DFT results

According to GGA-PBE, L10 MnPd (P4/mmm) (remark: not the ground state) has a density of states within about 0.2 eV of the Fermi level of 0.378 states/eV per atom, a mean Fermi velocity of 6.298 10⁵ m/s, a spin polarisation near the Fermi level of -33.00 % and a largest spin moment on one atom of 4.222 μB. In experiments on MnPd (CuAuI type, P4/mmm), the ordered moment is 4.4 μB (for Mn, 298 K, neutron diffraction). According to GGA-PBEsol, orthorhombic CuZn3O4 (Imm2) (remark: doubtful) has a density of states within about 0.2 eV of the Fermi level of 0.140 states/eV per atom and a spin polarisation near the Fermi level of -94.80 %. At the GGA-PBEsol level, orthorhombic HfTaV2Si4 (Pmmm) (at the lattice parameters of HfTaTi2Si4) (remark: doubtful: the average over energy may be far from the value at the Fermi level itself, and can even change the other way) shows a density of states within about 0.2 eV of the Fermi level of 0.658 states/eV per atom. At the GGA-PBE level, tetragonal TaVSe5 (I4mm) (under an applied pressure of 1.5 GPa) shows a density of states within about 0.2 eV of the Fermi level of 0.641 states/eV per atom, a spin polarisation near the Fermi level of 11.75 % and a largest spin moment on one atom of 0.364 μB. According to GGA-PBEsol, orthorhombic Ga (Cmce) (-3% (001) biaxial strain) has a density of states within about 0.2 eV of the Fermi level of 0.207 states/eV per atom, an energy relative to the unstrained cell of 13.85 meV/atom and a mean in-plane stress, positive in tension of -3.927 GPa. At the r²SCAN level, orthorhombic NbSiO4 (Cmmm) shows a density of states within about 0.2 eV of the Fermi level of 0.185 states/eV per atom. At the r²SCAN level, TaNbCN (P4/mmm) (-1.2% biaxial strain in the (100) plane) shows a density of states within about 0.2 eV of the Fermi level of 0.387 states/eV per atom, a mean Fermi velocity of 8.803 10⁵ m/s, an energy relative to the unstrained cell of 6.290 meV/atom and a mean in-plane stress, positive in tension of -7.564 GPa. According to GGA-PBE, LaCrGe2 (Cmcm) (+3.38% shear strain between [100] and [001]) has a density of states within about 0.2 eV of the Fermi level of 0.564 states/eV per atom, a spin polarisation near the Fermi level of -9.57 %, a largest spin moment on one atom of 3.171 μB, an energy relative to the unstrained cell of 1.055 meV/atom and a shear stress of 0.442 GPa.